r2SCAN run on Co₅Mn in P4/mmm finished: site-resolved magnetic moment (Mn) = 3.38 Bohr magnetons
r2SCAN run on NaSn(AsO4)(CO3) in P21 finished: Sn 5s PDOS per atom integrated over occupied states = 0.6, normalized first moment of the occupied Sn 5s projected density of states about the VBM = -7.50 eV, Sn 5p PDOS per atom integrated over occupied states = 0.9, normalized first moment of the occupied Sn 5p projected density of states about the VBM = -5.11 eV, C 2p PDOS per atom integrated over occupied states = 1.4, normalized first moment of the occupied C 2p projected density of states about the VBM = -5.32 eV
r2SCAN run on ZnTa₃ in P4/mmm finished: Ta 5d PDOS per atom integrated over occupied states = 4.2, centre of gravity of the occupied Ta 5d states with respect to the Fermi energy = -1.93 eV, Zn 3d PDOS per atom integrated over occupied states = 9.9, centre of gravity of the occupied Zn 3d states with respect to the Fermi energy = -7.23 eV
r²SCAN+rVV10 run on Cu₂CaRb₂Cl₆ in C2/m finished: mean atoms-in-molecules (AIM) charge on Rb = 0.88 e, mean atoms-in-molecules (AIM) charge on Ca = 1.58 e, mean atoms-in-molecules (AIM) charge on Cu = 0.59 e, mean atoms-in-molecules (AIM) charge on Cl = -0.75 e
r2SCAN run on Ga₂Ni₃Ba in C2/m finished: 5d-projected local density of states at the Fermi level per eV per barium atom = 0.39, 3d-projected local density of states at the Fermi level per eV per nickel atom = 0.59, 4s-projected local density of states at the Fermi level per eV per gallium atom = 0.047, 4p-projected local density of states at the Fermi level per eV per gallium atom = 0.36
r²SCAN+rVV10 run on AgLaBaSeS₂ in Cmcm (remark: elastically unstable) finished: volumetric mass density = 5.36 g/cm³
r2SCAN run on NpMg₂Li₃S₆ in C2/m finished: Np–S nearest-neighbor distance = 2.60 Å, Mg–S nearest-neighbor distance = 2.61 Å, Li–S nearest-neighbor distance = 2.65 Å
r2SCAN run on InZnCuTi in Pmmm finished: imaginary part of the interband dielectric function at 3 eV = 14, imaginary part of the interband dielectric function at 5 eV = 11
r2SCAN run on CuK₂P₄O₁₂ in Cc finished: me* (DOS) = 21 m0, effective density of states in the conduction band at 300 K = 2.3e+21 per cm³, CB1–CB2 separation within the CBM spin channel = 0.00 eV, E_CBM(opposite spin) − E_CBM = 3.34 eV, valence-band density-of-states effective mass = 12 m0, VB effective density of states at 300 K = 1.1e+21 per cm³
HSE06 run on ordered Ba₀.₅Sr₀.₅ClF in P4mm finished: calculated electronic band gap = 6.88 eV
r2SCAN run on Co₂YAs₂ in I4/mmm finished: average volume per atom = 15.7 Å³ per atom
r2SCAN run on Sn₂Pt₃Sb in Cmcm finished: elastic modulus c11 = 186 GPa, elastic modulus c12 = 132 GPa, elastic modulus c13 = 94.3 GPa, elastic modulus c22 = 190 GPa, elastic modulus c23 = 93.9 GPa, elastic modulus c33 = 281 GPa
r2SCAN run on Pd₅ZrAs in P4/mmm finished: imaginary part of the interband dielectric function at 3 eV = 13, imaginary part of the interband dielectric function at 5 eV = 10
r2SCAN run on RhV₂Nb in Ama2 finished: elastic modulus c44 = 140 GPa, elastic modulus c55 = 81.7 GPa, elastic modulus c66 = 82.7 GPa
r2SCAN run on ZnCo₂CaGe₂ in P3̄m1 finished: EFG tensor eigenvalue Vzz for Ge = 1.57 ×10²¹ V/m², Ge quadrupolar asymmetry parameter ηQ = 0.00, abs(CQ) for Ge = 7.45 MHz, highest NQR transition frequency for Ge = 1.24 MHz
r²SCAN+rVV10 shifted to the HSE06 gap run on BiNa₂Cs₄As in P6̄m2 finished: n(E ⊥ c) at 589 nm = 2.93, refractive index at 589 nm for light polarized along c = 3.27